First-principles data

* Zr2V3Cr in R-3m: DFT (PBEsol) density of states N(E) averaged over approximately EF ± 0.2 eV 1.466 states/eV per atom, shear modulus (VRH average) 28.82 GPa, isotropic Young's modulus in the Voigt–Reuss–Hill (VRH) scheme 81.60 GPa, c11 194.5 GPa, c12 129.7 GPa, c13 149.6 GPa
* ordered Mg0.75Zn0.25O in Pm-3m, -4.5% uniaxial strain along [111]: GW (G0W0 from r2SCAN) calculated bandgap energy 5.04 eV
* NaSe in R3m, on the lattice of NaS: GLLB-SC calculated minimum direct energy gap 1.291 eV
* Sc2C in P-3m1: HSE06+D3(BJ) density of states N(E) averaged over approximately EF ± 0.2 eV 0.481 states/eV per atom, average Fermi velocity 2.765 10⁵ m/s
* 15R-ZnS in R3m, +3.6% uniaxial strain along [11-20]: MACE-MPA-0 (machine-learned potential) strain energy Es 6.506 meV per atom, tension-positive uniaxial stress 2.835 GPa
* ordered In0.5Al1.5NP in Cm: optB88-vdW calculated bandgap energy 0.00 eV
* Ag2SiTe3 in C2/c: HISS calculated minimum direct energy gap 0.951 eV
* ScMnFe4 in F-43m: HSE12s calculated bandgap energy 0.00 eV
* PbSn5Te6 in C2/m: SG4 (remark: without LO-TO splitting) highest-frequency Γ mode without LO–TO splitting 121 cm-1
* Ti8Mo2NiPt in I4/mmm: OFR2 density of states N(E) averaged over approximately EF ± 0.4 eV 1.323 states/eV per atom
* Rb3RhH6 in Fm-3m: DFT (r2SCAN) formation energy -0.40 eV atom⁻¹
* TaRu3Al2 in Cmmm: rev-vdW-DF2 cell volume per atom 14.3 Å3/atom